Simulation summary

Formula, Case, Method, Remark, Result
bare (0001) β-Si3N4, "C atom (bonded to 3 H and N; one of 6 alike) of intact adsorbed HfCp(NMe2)3, surface coverage 0.67 nm⁻²", r2SCAN+rVV10, "the surface is metastable, as it has a lower form; partly dissociated, with a bond stretched by over 18%; at best metastable, as a reacted form is lower", smallest bond length d(C–H) 1.08 Å; maximum C–H bond length 1.10 Å; length of the C–N bond 1.45 Å; vertical distance above the highest heavy atom of the adsorbate-free surface 4.2 Å
hydroxylated (-111) surface of monoclinic HfO2 with 2.3 terminal and 2.3 bridging OH groups per nm², "C atom (in C4H10Ga; bonded to 2 H, C and Ga; one of 2 alike) of the adsorbed product of the step O-H* + GaEt3 → O-GaEt2* + C2H6, surface coverage 0.76 nm⁻²", r2SCAN+rVV10, the product may have lower forms, smallest bond length d(C–H) 1.09 Å; maximum C–H bond length 1.10 Å; C-C bond distance 1.53 Å; length of the C–Ga bond 1.97 Å; vertical distance above the highest heavy atom of the adsorbate-free surface 1.9 Å
"H/Ru(0001) (1 ML, fcc hollow)", "C atom (in a molecule with no bond to the surface; bonded to 3 H and C; one of 3 alike) of intact adsorbed AlEt3, surface coverage 0.99 nm⁻²", r2SCAN+rVV10, -, smallest bond length d(C–H) 1.09 Å; maximum C–H bond length 1.10 Å; C-C bond distance 1.53 Å; vertical distance above the highest heavy atom of the adsorbate-free surface 3.9 Å
hydroxylated α-Al2O3(0001) (15.3 bridging OH/nm²), "C atom (in a molecule with no bond to the surface; bonded to 2 H, C and Ru; one of 2 alike) of intact adsorbed tricarbonyl(2,3-dimethylbutadiene)ruthenium, surface coverage 0.73 nm⁻²", r2SCAN+rVV10, -, smallest bond length d(C–H) 1.08 Å; maximum C–H bond length 1.09 Å; C-C bond distance 1.44 Å; length of the C–Ru bond 2.20 Å; vertical distance above the highest heavy atom of the adsorbate-free surface 3.1 Å
a-Ta2O5 (4.7 OH/nm²), "C atom (in C6H17HfN2O; bonded to 3 H and N; one of 2 alike) of the adsorbed product of the step O-Hf(NEtMe)3* + H2O → O-Hf(NEtMe)2(OH)* + HNEtMe (earlier: Hf(NEtMe)4 binds at O-H and loses NEtMe as HNEtMe), surface coverage 0.79 nm⁻²", r2SCAN+rVV10, "one small patch, and a learned potential made the glass; the surface is metastable, as it has a lower form; the product may have lower forms", smallest bond length d(C–H) 1.09 Å; maximum C–H bond length 1.10 Å; length of the C–N bond 1.45 Å; vertical distance above the highest heavy atom of the adsorbate-free surface 1.6 Å